First-principles data

When a Zn atom (bonded to 4 O; 3.61 Å from the defect) at an O vacancy (charge 0; the missing O was bonded to 4 Zn; nearest metals Zn at 1.5 Å, Zn at 1.8 Å, Zn at 1.9 Å, Zn at 2.5 Å and Zn at 3.3 Å) in amorphous Ga-Zn oxide (Ga:Zn = 1:5) is calculated with DFT-r2SCAN (remark: such values missed their lab check; a learned potential made the glass), the ⁶⁷Zn NQCC (C_Q) is -10.6 MHz and the quadrupolar asymmetry parameter η$_{Q}$ is 0.84.